- PbS2 [R-3m]: r2SCAN+rVV10 calculated band gap 0.43 eV
- GaV<sub>4</sub>GeC<sub>2</sub> [P-6m2]: r2SCAN calculated band gap 0.00 eV